HSE06 hybrid DFT predicts that a two-dimensional structure of CdZnBr₄ (constrained to the CdZnCl₄ lattice) has an ionization potential of 7.48 eV. DFT (PBEsol) predicts that Hf₂Ti₂VN₅ (space group I4mm, no. 107) has a density of states within about 0.2 eV of the Fermi level of 0.469 states/eV per atom. Experiment gives ZnO (wurtzite, P63mc) a bulk modulus of 139 GPa. DFT (PBE) predicts that zinc oxide (ZnO) (space group F4̄3m, no. 216) has a bulk modulus of 130 GPa. DFT (PBEsol) predicts that SnW₃O₈ (space group R3̄, no. 148) has a density of 9.609 g/cm³, a mean distance to the nearest neighbour of 2.008 Å, a lattice constant a of 7.374 Å, a lattice constant c of 8.788 Å and a mean distance from the W site to its 6 nearest neighbours of 1.995 Å. DFT (PBE) predicts that Ba₃Ti₂PbO₉ (space group Amm2, no. 38) (under 16 GPa pressure) has a mean electron mass of 0.50 electron masses. Experiment gives unstrained YMnO3 (hexagonal, P63cm) a density of 5.14 g/cm³ (single crystal). DFT (PBE) predicts that paraelectric hexagonal yttrium manganite ((101̄0) plane strained biaxially by -1%) has a lattice constant c of 11.22 Å, a density of 5.043 g/cm³, a mean distance to the nearest neighbour of 1.987 Å, a shortest distance from Mn to its first shell of neighbours of 1.873 Å, a longest distance from Mn to its first shell of neighbours of 2.105 Å and a strain normal to the (10-10) plane of 1.124 %. r2SCAN meta-GGA predicts that TbCuIn (space group P6̄2m, no. 189) (remark: doubtful: the run may have ended in a false, metastable or unconverged electronic or spin state) has a net moment of 2.09 μB per atom. PET-OMAD-S (machine-learned potential) gives Sn5C2Ge3 (space group I-4m2) a lowest optical phonon at the zone centre (negative if imaginary) of 29.88 cm⁻¹.